Calculated properties

With r²SCAN+rVV10, we obtain for rhombohedral YOF (0001) on rhombohedral NaInS<sub>2</sub> (10-11) a work of separation of 0.414 J/m², a shortest distance across of 2.21 Å and an interface dipole of 0.289 eV.
Calculations on hexagonal Ni<sub>3</sub>N (11-21) on triclinic In<sub>4</sub>Sn<sub>3</sub>O<sub>12</sub> (100), lattice match 2 with r²SCAN+rVV10 (remark: this method failed a lab check: work of separation) yield a work of separation of 1.85 J/m².
Calculations on trigonal La<sub>2</sub>O<sub>3</sub> (0001) on hexagonal Sr<sub>3</sub>GaN<sub>3</sub> (0001) with r²SCAN+rVV10 yield a work of separation of 1.00 J/m², a shortest distance across of 2.23 Å and an interface dipole of 0.928 eV.
With r²SCAN+rVV10, we obtain for bilayer AcAgP<sub>2</sub>Se<sub>6</sub> (remark: this method failed a lab check: work of separation) a work of separation of 0.270 J/m².